First-principles data

## LiSr2CuO4 (P4/mmm)
GGA-PBEsol results
compression modulus: 102 GPa

## FeCo2Al4 (I4/mmm)
MACE-MPA-0 (machine-learned potential) results
compression modulus: 150 GPa

## IrCuCsCl6 (P312, trigonal)
SevenNet-l3i5+D3(BJ) (machine-learned potential) results
compression modulus: 22 GPa

## CrNbCN (C2/m)
MACE-MPA-0 (machine-learned potential) results
compression modulus: 209 GPa

## Zn2Cu4SiGeSe4Te4 (Amm2, orthorhombic)
MACE-MPA-0 (machine-learned potential) results
compression modulus: 51 GPa

## Sc3Al5 (Cmmm, orthorhombic)
r2SCAN meta-GGA results
compression modulus: 85 GPa

## ZnPtY2 (P4/mmm, tetragonal), with the lattice vectors of Y2NiZn
r2SCAN meta-GGA results
compression modulus: 104 GPa

## BaAu2 (P6/mmm)
r2SCAN meta-GGA results
compression modulus: 51 GPa

## Ga2NiCo2RhFe2 (P-4m2, tetragonal)
SevenNet-l3i5 (machine-learned potential) results
compression modulus: 190 GPa

## AlMn5Ti6 (Immm, orthorhombic)
SevenNet-0 (machine-learned potential) results
compression modulus: 162 GPa

## MgCa2Te3 (Immm, orthorhombic)
PET-OMAD-S (machine-learned potential) results
compression modulus: 42 GPa

## RhIrMoW (Pmmm, orthorhombic)
r2SCAN meta-GGA results
compression modulus: 325 GPa

## Ge4SeTe3 (Cm, monoclinic)
SG4 results
compression modulus: 49 GPa

## HgCd2SSe2 (Cmc21, orthorhombic)
Stillinger-Weber (force field) results
compression modulus: 57 GPa

## Ni2PtPdTi4Si4 (Pm, monoclinic)
MACE-MPA-0 (machine-learned potential) results
compression modulus: 151 GPa

## ZrGeO4 (Cmmm)
GGA-PBEsol results
compression modulus: 218 GPa
experiment: ZrGeO4 (I41/a): bulk modulus 238 GPa

## Al2B2P3As (P3m1, trigonal)
PET-MAD-S 1.6 (machine-learned potential) results
compression modulus: 102 GPa

## cadmium indate (R3m, rhombohedral)
HSE06 hybrid DFT results
compression modulus: 148 GPa

## RuBaN3 (Cmcm, orthorhombic)
PET-OMAD-S (machine-learned potential) results
compression modulus: 81 GPa

## Bi2NaLiTe4 (Imma, orthorhombic), 62% unlike-species pairs, Imma ordering
SevenNet-l3i5 (machine-learned potential) results
compression modulus: 30 GPa

## Al6CuRh5 (Cmmm, orthorhombic)
r2SCAN meta-GGA results
compression modulus: 199 GPa

## CuCoPtTi (Pmmm, orthorhombic)
MACE-MPA-0 (machine-learned potential) results
compression modulus: 202 GPa

## CdMg3CsP3 (Pmm2, orthorhombic), with the lattice vectors of CsMg3CdAs3
r2SCAN meta-GGA results
compression modulus: 24 GPa

## Tl2Ni3SeS (R3m, rhombohedral)
r2SCAN meta-GGA results
compression modulus: 63 GPa